DFT results

rs-MgO (16-f.u. supercell, 4 Mg replaced with Be), one quasi-random supercell, film orientation: (001), biaxial strain: -1%, space group: P1, pseudocubic axes: a ≤ b by DFT (LDA) (remark: not checked against measurements; includes local shifts around the defects) → average polar shift of Mg in the a direction 0.037 Å, b component of the average Mg polar displacement 0.042 Å, average c-axis polar displacement of magnesium atoms 0.073 Å, P_ion (formal charges) 48.5 μC cm⁻²